Computed values

orthorhombic HfO2 [Pca21], H–O complex (H_i–O_i), charge +1, at a 3-fold site of O, C1 symmetry, local vibrational mode: the highest of 4, mainly a stretch of O-H / DFT-r2SCAN (remark: the structure may be metastable in r2SCAN) / deuterium isotopic shift Δν in the harmonic approximation (D substituted for the defect H): -987.0 cm⁻¹ / harmonic frequency ratio r = ω(H)/ω(D) for deuterium substitution of the defect's hydrogen: 1.375 / harmonic isotopic shift on replacing ¹⁶O with ¹⁸O at a site 0.97 Å from the defect's H: -11.4 cm⁻¹
4H-SiC, H–O complex (H_i–O_i), 4H polytype, charge -1, Cs symmetry, local vibrational mode: the 2nd highest of 4 / DFT-r2SCAN (remark: the structure may be metastable in r2SCAN) / deuterium isotopic shift Δν in the harmonic approximation (D substituted for the defect H): -380.0 cm⁻¹ / harmonic frequency ratio r = ω(H)/ω(D) for deuterium substitution of the defect's hydrogen: 1.355
c-Si, S–Cl complex (S_Si–Cl_i), charge +1, Cs symmetry, local vibrational mode: the only one, mainly a stretch of Si-Cl / DFT-r2SCAN / isotope shift of the harmonic wavenumber (³⁷Cl in place of ³⁵Cl at the defect's Cl): -8.4 cm-1 / Δω_harm (³²S → ³⁴S, defect S atom): -0.4 cm⁻¹ / ²⁸Si→³⁰Si isotope shift of the harmonic frequency for one Si atom 2.04 Å from the defect's Cl: -8.0 cm⁻¹
α-quartz SiO2, B–S complex (B_Si–S_O), charge -1, C1 symmetry, local vibrational mode: the 2nd highest of 2, in a phonon gap / DFT-r2SCAN (remark: its lab check passed, but had no case like this; may lie within the host's longitudinal optical band) / isotopic shift Δν in the harmonic approximation (¹⁰B relative to ¹¹B at the B atom of the defect): 22.3 cm⁻¹